| Crystal | Space group | System | Functional | Remark | Result |
|---|---|---|---|---|---|
| Sr-Mg-Y compound SrMg4Y3 | P4/mmm, no. 123 | Cd_Mg, sublattice concentration 1/16 | optB88-vdW | - | density of states within about 0.4 eV of the Fermi level 1.017 states/eV per atom |
| Pb2Si3Ge5 | Imm2, no. 44 | - | v2-sregTM | - | density of states within about 0.4 eV of the Fermi level 0.117 states/eV per atom |
| strontium rhodium gold carbide Sr2RhAuC | P4/mmm, no. 123 | - | DFT-HSE06 | - | density of states within about 0.4 eV of the Fermi level 0.276 states/eV per atom; shear modulus (Hill average) 33.63 GPa; Young's modulus (Hill average) 86.28 GPa; elastic constant C11 109.5 GPa; elastic constant C12 23.50 GPa; elastic constant C13 19.11 GPa |
| Pt2Sn3 | P63/mmc | - | DFT (LDA) | - | density of states within about 0.4 eV of the Fermi level 0.340 states/eV per atom |
| Cr-Co compound CrCo3 | P6_3/mmc, no. 194 | H_i^{0}, cell size N_atoms = 24 | DFT-PBEsol | doubtful | density of states within about 0.4 eV of the Fermi level 1.087 states/eV per atom; spin polarisation near the Fermi level -8.46 %; net spin moment of the cell 4.884 μB; largest spin moment on one atom 0.762 μB |
| barium indium phosphide BaInP | Pnma, no. 62 | Sb_P, sublattice concentration 1/8 | r2SCAN+D3(BJ)+SOC | - | density of states within about 0.4 eV of the Fermi level 0.173 states/eV per atom |
| Ti-Al compound Ti3Al | I4/mmm, no. 139 | B_i^{0}, cell size N_atoms = 36 | rev-vdW-DF2 | - | density of states within about 0.4 eV of the Fermi level 1.062 states/eV per atom |
| Ti3MoNi2 | P4/mmm | neutral Ti vacancy (next to 8 Ni and 6 Ti), 24-atom cell | BLYP | - | density of states within about 0.4 eV of the Fermi level 1.011 states/eV per atom |
| Ag-Sn compound AgSn5 | Fmmm, no. 69 | Sn_Ag^{0}, cell size N_atoms = 24 | HISS | - | density of states within about 0.4 eV of the Fermi level 0.393 states/eV per atom |
| zirconium titanium tantalum nitride ZrTi2TaN4 | P2/m, no. 10 | Sn_Zr, sublattice concentration 1/4 | DFT (LDA) | - | density of states within about 0.4 eV of the Fermi level 0.412 states/eV per atom |
| Mg-La-Cu-Zn compound MgLa2Cu3Zn4 | P-4m2, no. 115 | La_Mg^{0}, cell size N_atoms = 40 | r2SCAN+SOC | - | density of states within about 0.4 eV of the Fermi level 0.662 states/eV per atom |
| Ti3Ta4NbC4 | P3m1 | Sc substituting for Ti (site 1 of 3), 8.33% Sc | DFT-HSE06 | - | density of states within about 0.4 eV of the Fermi level 0.448 states/eV per atom |
| Ta-W-Mo compound Ta5W4Mo | P4/mmm, no. 123 | Hf_Ta (site 3 of 3), sublattice concentration 1/20 | SG4 | - | density of states within about 0.4 eV of the Fermi level 0.802 states/eV per atom |
| La-Cu-Sn compound La8CuSn2 | P-1, no. 2 | In_Sn, sublattice concentration 1/6 | BEEF-vdW | - | density of states within about 0.4 eV of the Fermi level 1.266 states/eV per atom |
| Heusler ZrAu2In | Fm-3m | neutral Zr-on-In antisite, 32-atom cell | DFT-r2SCAN | - | density of states within about 0.4 eV of the Fermi level 0.394 states/eV per atom |
| La-Pd-In-Sn compound La2Pd3InSn4 | P-4m2, no. 115 | V_Sn^{0} (site 2 of 3), cell size N_atoms = 30 | DFT-r2SCAN | - | density of states within about 0.4 eV of the Fermi level 0.429 states/eV per atom |
| titanium germanide Ti5Ge3 | P6_3/mcm, no. 193 | Sr_Ti (15-fold site), sublattice concentration 1/20 | DFT-PBEsol | - | density of states within about 0.4 eV of the Fermi level 0.755 states/eV per atom |
| Ta-Nb-W-Co compound Ta2NbWCo8 | P3m1, no. 156 | - | HSEsol | - | density of states within about 0.4 eV of the Fermi level 0.543 states/eV per atom; spin polarisation near the Fermi level -9.29 %; largest spin moment on one atom 2.165 μB |
| Zr2Ti3VN8 | Cm | - | DFT-PBEsol | - | density of states within about 0.4 eV of the Fermi level 0.136 states/eV per atom |
| ZrPtIn5 | P4/mmm | Al substituting for In (11-fold site), 1 in 20 | rMS-RPBEl | - | density of states within about 0.4 eV of the Fermi level 0.429 states/eV per atom |
| vanadium cobalt germanide VCoGe | Pnma, no. 62 | - | DFT-HSE06 | - | density of states within about 0.4 eV of the Fermi level 0.323 states/eV per atom |
| titanium molybdenum vanadium sulfide TiMo2VS8 | P3m1, no. 156 | Ta_Mo (site 1 of 2), sublattice concentration 1/6 | v2-sregTM | - | density of states within about 0.4 eV of the Fermi level 0.303 states/eV per atom; spin polarisation near the Fermi level -13.60 %; net spin moment of the cell 2.727 μB; largest spin moment on one atom 0.891 μB |
| MoNi2Si2 | P4/mbm | As substituting for Si, 1 in 12 | DFT-HSE06 | - | density of states within about 0.4 eV of the Fermi level 0.181 states/eV per atom |
| gamma-AlTi | P4/mmm, no. 123 | Hg_Al, sublattice concentration 1/16 | r2SCAN+rVV10 | - | density of states within about 0.4 eV of the Fermi level 0.809 states/eV per atom |